Computed values

Ca4IrO6 in R-3c, sulfur-on-oxygen substitution, sublattice concentration 1/24 by PBE0 → calculated E_gap (HOMO-LUMO) 2.022 eV, net magnetic moment of the simulation cell (spin only) 4 μ_B, largest local spin magnetic moment μ_spin 0.592 μ_B
zirconium tetrafluoride(001) surface in P21/c, slab thickness = 11.5 Å by HSE → average nearest-neighbor distance 2.014 Å, film thickness measured between the outermost atomic centers 12.27 Å, minimum nearest-neighbour distance 1.872 Å